barium molybdenum oxide (Ba₃Mo₂O₉) in No. 166 was studied in r2SCAN meta-GGA, where its electron band mass equals 1.08 mₑ. zinc tin oxide (ZnSnO₃) in No. 140 was studied in r2SCAN meta-GGA, where its electron band mass equals 0.19 mₑ. Within DFT (PBEsol), Ga₃AlBP₅ in No. 160 is found to have an electron band mass of 0.23 mₑ. AgSbF₆ in No. 225 was studied in r2SCAN meta-GGA, where its electron band mass equals 0.59 mₑ. Within MS-PBEl, Cs2LiYI6 in Fm-3m (remark: doubtful) is found to have an electron band mass of 1.26 mₑ. thiogallate-type CdAl₂Se₄ was studied in DFT (PBEsol), where its electron band mass equals 0.18 mₑ. C6H5IN2 in P-1 was studied in r2SCAN+D3(BJ) (remark: doubtful), where its electron band mass equals 4.16 mₑ. Within r2SCAN meta-GGA, cadmium zinc oxide (CdZn₃O₄) in No. 8 (at the lattice parameters of MgZn₃O₄) is found to have an electron band mass of 0.16 mₑ.